{"formula": "kesterite-type Cu2ZnGeTe4", "case": "Ti atom occupying a Cu lattice site (site 2 of 2), 1/8 substitution", "xc": "optPBE-vdW", "remark": "doubtful: it includes the strain energy of another functional's geometry", "substitution energy [eV]": -0.3}
{"formula": "Pt4GaSn", "sg": "P4/mmm", "case": "Cd atom occupying a Ga lattice site, 1/4 substitution", "xc": "DFT-PBEsol", "substitution energy [eV]": 2.1}
{"formula": "Mg2SiO4", "sg": "P-3m1", "case": "Co atom occupying a Si lattice site, 1/6 substitution", "xc": "DFT-HSE06", "remark": "doubtful: it includes the strain energy of another functional's geometry", "substitution energy [eV]": 6.9}
{"formula": "BaScB2O6", "sg": "R-3", "case": "Ge substituting for B, 1 in 8", "xc": "DFT-HSE06", "substitution energy [eV]": 1.4}